triclinic CaSr₂Li₂Na₂Si₂N₆ (P1, #1), (011) facet
functional: r2SCAN
remark: may be polar
surface energy: 0.92 J/m²

Ti12Si17As7 (Amm2), (001) surface
functional: r2SCAN
surface energy: 0.89 J/m²

orthorhombic PtPd₂Zr (Cmcm, #63), (021) facet
functional: r2SCAN
surface energy: 1.98 J/m²

monoclinic WTl₂O₄ (C2, #5), (111) facet
functional: r2SCAN+rVV10
surface energy: 0.33 J/m²